Calculated properties

Compound & Symmetry & Functional & Calculated density [g/cm^3] & E$_{hull}$ (compound itself excluded from the hull) [meV per atom] & Electronic density of states at the Fermi level N(E$_{F}$) [per eV per atom] \\
\hline
Sc3Ag4Al4 & Immm & DFT-LDA & 5.87 & 43 & 0.62 \\